Formula, Symmetry, Theory, Onset of direct absorption at 1 per μm [eV], Calculated onset above band gap [eV], Onset of direct absorption at 10 per μm [eV], Direct absorption at 589 nm [per μm], Efficiency of an ideal solar cell 0.5 μm thick by direct absorption [%]
KHf2(AsO4)3, R-3c, r²SCAN shifted to the HSE06 gap, 7.00, 0.71, 7.24, 0.00, 0.0
C11H13ClN2O2, P21, r²SCAN+rVV10 shifted to the HSE06 gap, 4.17, 0.00, 4.21, 0.00, 0.0